Calculated properties

r²SCAN+rVV10 gives Pb$_{2}$Ni$_{5}$O$_{12}$ (P2/m, #10) a mass density of 5.98 g/cm3, an energy relative to competing phases of 127 meV/atom and a cohesive energy of the solid of 4.36 eV per atom.
DFT-r2SCAN gives CaTa2O6 (P4/mmm) a mass density of 6.85 g/cm3, an energy relative to competing phases of 54 meV/atom and a cohesive energy of the solid of 7.13 eV per atom.
r²SCAN+D4 gives SeOCl$_{2}$ (P$\bar{1}$, #2) a mass density of 2.76 g/cm3 and an energy relative to competing phases of 6 meV/atom.
DFT-r2SCAN predicts that CaMn$_{2}$Sn$_{2}$ (I4/mmm, #139) has a mass density of 5.43 g/cm3, an energy relative to competing phases of 12 meV/atom, a cohesive energy of the solid of 3.35 eV per atom and a DOS at the Fermi level of 0.26 per eV per atom.
DFT-r2SCAN predicts that Tl$_{3}$ScF$_{6}$ (P$\bar{1}$, #2) has a mass density of 7.06 g/cm3, an energy relative to competing phases of 12 meV/atom and a cohesive energy of the solid of 4.41 eV per atom.
r²SCAN+rVV10 predicts that Na$_{2}$ThS$_{3}$ (P$\bar{3}$m1, #164) has a mass density of 5.07 g/cm3 and a cohesive energy of the solid of 4.72 eV per atom.
DFT-r2SCAN predicts that VW$_{2}$CrB$_{6}$ (Amm2, #38) (spin-unpolarized) has a mass density of 10.15 g/cm3, a cohesive energy of the solid of 6.55 eV per atom and a DOS at the Fermi level of 0.494 per eV per atom.
DFT-r2SCAN gives KBaSb (F$\bar{4}$3m, #216) a mass density of 3.53 g/cm3 and a cohesive energy of the solid of 2.79 eV per atom.
HSEsol gives RbHgP (P6$_{3}$/mmc, #194) a mass density of 6.06 g/cm3 and an energy relative to competing phases of 16 meV/atom.
DFT-PBE gives V5ZnB4 (P4/m) a mass density of 6.07 g/cm3, an energy relative to competing phases of 112 meV/atom, a cohesive energy of the solid of 5.90 eV per atom and a DOS at the Fermi level of 0.55 per eV per atom.
DFT-r2SCAN gives Y$_{2}$MnCoC$_{2}$ (P4$_{2}$/mnm, #136) a mass density of 5.49 g/cm3, a cohesive energy of the solid of 5.61 eV per atom and a DOS at the Fermi level of 0.22 per eV per atom.
r²SCAN+rVV10 gives Rb2Bi2(SeO3)3F2 (Cm) a mass density of 5.67 g/cm3, an energy relative to competing phases of -27 meV/atom and a cohesive energy of the solid of 3.91 eV per atom.
r²SCAN+U predicts that CoTiO$_{3}$ (R$\bar{3}$, #148) has a mass density of 4.97 g/cm3 and an energy relative to competing phases of -5 meV/atom. When it is measured, the density is 4.986 g/cm³ (X-ray).
DFT-r2SCAN predicts that Mn$_{2}$Co$_{4}$SbAs (R$\bar{3}$m, #166) has a mass density of 8.96 g/cm3, an energy relative to competing phases of 44 meV/atom, a cohesive energy of the solid of 4.01 eV per atom and a DOS at the Fermi level of 0.23 per eV per atom.
DFT-r2SCAN gives La$_{2}$Hf$_{2}$Ta$_{2}$N$_{5}$ (R3m, #160) a mass density of 11.55 g/cm3, an energy relative to competing phases of 61 meV/atom, a cohesive energy of the solid of 7.01 eV per atom and a DOS at the Fermi level of 0.36 per eV per atom.
r²SCAN+rVV10 gives Cs$_{2}$NaYCl$_{6}$ (Fm$\bar{3}$m, #225) a mass density of 3.25 g/cm3, an energy relative to competing phases of -30 meV/atom and a cohesive energy of the solid of 4.03 eV per atom.
r²SCAN+rVV10 predicts that KH$_{2}$AsO$_{4}$ (Cc, #9) has a mass density of 2.95 g/cm3, an energy relative to competing phases of -27 meV/atom and a cohesive energy of the solid of 4.01 eV per atom. Experimentally, KH2AsO4 (I-42d) has a density of 2.87 g/cm³ (single crystal).
DFT-r2SCAN predicts that NaLaCo$_{4}$P$_{4}$ (P4/mmm, #123) has a mass density of 5.91 g/cm3, an energy relative to competing phases of 8 meV/atom, a cohesive energy of the solid of 4.51 eV per atom and a DOS at the Fermi level of 0.52 per eV per atom.
DFT-PBE predicts that KTlO (C2/m, #12) has a mass density of 5.79 g/cm3, an energy relative to competing phases of -86 meV/atom and a cohesive energy of the solid of 2.96 eV per atom.
DFT-PBEsol predicts that Li$_{2}$CaRu$_{3}$P$_{3}$ (P4/nmm, #129) has a mass density of 5.13 g/cm3 and a DOS at the Fermi level of 0.19 per eV per atom.
DFT-PBE gives CsGeF$_{3}$ (R3m, #160) a mass density of 3.82 g/cm3, an energy relative to competing phases of 32 meV/atom and a cohesive energy of the solid of 4.04 eV per atom.
DFT-r2SCAN gives SmAgB$_{4}$O$_{8}$ (P2$_{1}$2$_{1}$2, #18) a mass density of 4.46 g/cm3 and an energy relative to competing phases of 62 meV/atom.
r²SCAN+rVV10 gives AgRhF$_{6}$ (P$\bar{1}$, #2) a mass density of 5.22 g/cm3, an energy relative to competing phases of -59 meV/atom and a cohesive energy of the solid of 3.39 eV per atom.
r²SCAN+rVV10 predicts that ordered PdBr$_{0.4}$Cl$_{1.6}$ (C2/m, #12) has a mass density of 4.66 g/cm3, an energy relative to competing phases of 28 meV/atom and a cohesive energy of the solid of 3.00 eV per atom.
DFT-r2SCAN predicts that Sc$_{2}$NiIr (Fm$\bar{3}$m, #225) has a mass density of 8.75 g/cm3, an energy relative to competing phases of -13 meV/atom, a cohesive energy of the solid of 5.78 eV per atom and a DOS at the Fermi level of 0.54 per eV per atom.
DFT-r2SCAN gives SrIr$_{3}$GaSi (P$\bar{6}$m2, #187) a mass density of 12.21 g/cm3, an energy relative to competing phases of 5 meV/atom, a cohesive energy of the solid of 5.80 eV per atom and a DOS at the Fermi level of 0.47 per eV per atom.
r²SCAN+rVV10 predicts that CaCl2-type PtO$_{2}$ has a mass density of 11.84 g/cm3, an energy relative to competing phases of -196 meV/atom and a cohesive energy of the solid of 4.61 eV per atom. Measurements on PtO2 (P-3m1) find a density of 10.2 g/cm³.
DFT-r2SCAN gives PdTl2 (I4/mcm) a mass density of 12.66 g/cm3, an energy relative to competing phases of 3 meV/atom, a cohesive energy of the solid of 2.92 eV per atom and a DOS at the Fermi level of 0.40 per eV per atom.
DFT-r2SCAN predicts that Li$_{2}$PrZn$_{4}$ (I4/mmm, #139) has a mass density of 5.62 g/cm3, an energy relative to competing phases of -1 meV/atom and a DOS at the Fermi level of 0.45 per eV per atom.
r²SCAN+rVV10 gives Ni$_{5}$I$_{2}$O$_{12}$ (P1, #1) a mass density of 6.13 g/cm3, an energy relative to competing phases of 72 meV/atom and a cohesive energy of the solid of 4.04 eV per atom.
DFT-PBE gives Sb$_{2}$O$_{3}$ (Cmme, #67) a mass density of 3.60 g/cm3, an energy relative to competing phases of 30 meV/atom and a cohesive energy of the solid of 4.20 eV per atom. Experimentally, Sb2O3 (phase not stated) has a cohesive energy of 4.14 eV per atom (heats of formation). Experimentally, Sb2O3 (valentinite, Pccn) has a density of 5.76 g/cm³ (298 K).
r²SCAN+D4 gives BF$_{3}$ (R$\bar{3}$c, #167) a mass density of 2.26 g/cm3. Experiment gives BF3 (phase not stated) a density of 1.87 g/cm³ (143 K, solid, relative density).